Calculated properties

[r²SCAN with half a core hole] amorphous gallium zinc oxide with an atomic Ga:Zn ratio of 1:5, O atom (neighbours Ga at 1.84 Å (which has 4 O), Zn at 1.88 Å (4 O), Zn at 1.91 Å (4 O)), pristine structure from quench run 4, 1 eV line broadening, absolute energy scale set by the measured peak of ZnO (remark: such values missed their lab check; a learned potential made the glass): onset energy of the oxygen K-edge NEXAFS spectrum at the 0.25 Mb level = 532.16 eV, center of mass of the O K-edge XAS spectrum between 528 and 548 eV = 539.04 eV, energy of the sole O K-edge XANES peak = 536.9 eV
[r²SCAN with half a core hole] amorphous InGaZnO4 with a low mass density of 5.24 g cm⁻³, O atom (neighbours Ga at 1.84 Å (which has 4 O), Ga at 1.84 Å (4 O), Zn at 2.02 Å (4 O)), pristine structure from quench run 7, 1 eV line broadening, absolute energy scale set by the measured peak of ZnO (remark: such values missed their lab check; a learned potential made the glass): onset energy of the oxygen K-edge NEXAFS spectrum at the 0.25 Mb level = 532.84 eV, center of mass of the O K-edge XAS spectrum between 528 and 548 eV = 538.88 eV, E_peak (O K-edge XAS, peak 1 of 2) = 536.5 eV, energy position of oxygen K-edge XANES peak 2 of 2 = 546.2 eV